Simulation summary

intermetallic TiVCrMn (F-43m), neutral antisite Cr on the vanadium sublattice, 32-atom simulation cell, with respect to the elemental phases
functional: r2SCAN meta-GGA
E_form: 0.46 eV

Pb5ZnS5Te (P1), neutral Pb vacancy (next to 3 S), 24-atom simulation cell, with respect to the elemental phases
functional: PET-MAD-S 1.6 (machine-learned potential)
E_form: 2.33 eV

Cd4HgSeTe4 (Cm), neutral Hg-on-Cd antisite (next to 4 Te), 30-atom cell, from the pure elements
functional: r2SCAN meta-GGA
E_form: 0.76 eV

intermetallic Ti3Cu2Al (P4/mmm), neutral Al vacancy, 24-atom simulation cell, with respect to the elemental phases
functional: GGA-PBEsol
E_form: 3.35 eV

intermetallic Y2Ir3Ga (P6_3/mmc), neutral Ir vacancy, 36-atom simulation cell, with respect to the elemental phases
functional: r2SCAN meta-GGA
E_form: 2.32 eV

ordered Zr0.5Ti0.5Sb (P2_1), neutral antisite Zr on the Sb sublattice (next to 6 Sb, 3 Ti and 4 Zr), 32-atom simulation cell, with respect to the elemental phases
functional: HSE06 hybrid DFT
remark: doubtful: it includes the strain energy of another functional's geometry
E_form: 1.60 eV

CaLaAgSe3 (calcium lanthanum silver selenide) (Cmcm), neutral antisite Se on the Ag sublattice, 36-atom simulation cell, with respect to the elemental phases
functional: r2SCAN meta-GGA
remark: doubtful: the cell's symmetry or starting geometry may have kept it from a lower structure
E_form: 1.71 eV

KLaGeS4 (P21), neutral Ge-on-S antisite (site 4 of 4), 28-atom cell, from the pure elements
functional: mBEEF
remark: doubtful: it includes the strain energy of another functional's geometry
E_form: 4.16 eV

ScHfN2 (P63/mmc), neutral N vacancy, 32-atom cell, from the pure elements
functional: r2SCAN meta-GGA
remark: doubtful
E_form: 4.12 eV

CaLaCo4P4 (calcium lanthanum cobalt phosphide) (P4/mmm), neutral B in an interstitial position, 40-atom simulation cell, with respect to the elemental phases
functional: MACE-MPA-0 (machine-learned potential)
E_form: 1.05 eV

HfGe3O8 (C2/m), neutral H in an interstitial position, 36-atom simulation cell, with respect to the elemental phases
functional: MACE-MPA-0 (machine-learned potential)
E_form: -0.44 eV

ordered Ga0.4Al0.6P0.8As0.2 (Imm2), neutral antisite As on the Al sublattice (site 2 of 3), 30-atom simulation cell, with respect to the elemental phases
functional: PBEsol+D3(BJ)
remark: doubtful: it includes the strain energy of another functional's geometry
E_form: 2.39 eV

Sc3C2 (P-3m1), neutral Sc vacancy (3-fold site), 35-atom cell, C-rich
functional: PET-OMat-S (machine-learned potential)
E_form: 3.79 eV

In6P2As3Sb (P1), neutral In vacancy (site 3 of 6), 24-atom simulation cell, with respect to the elemental phases
functional: r2SCAN meta-GGA
E_form: 2.64 eV

intermetallic Ca3Ag8Ga (Cm), neutral Ca vacancy (next to 12 Ag, 3 Ca and 1 Ga), 36-atom simulation cell, with respect to the elemental phases
functional: DFT-LDA
remark: doubtful: it includes the strain energy of another functional's geometry
E_form: 2.01 eV

ordered HfSe1.25Te0.75 (Pm), neutral H in an interstitial position, 24-atom simulation cell, with respect to the elemental phases
functional: vdW-DF3-opt1
remark: doubtful: it includes the strain energy of another functional's geometry
E_form: 0.76 eV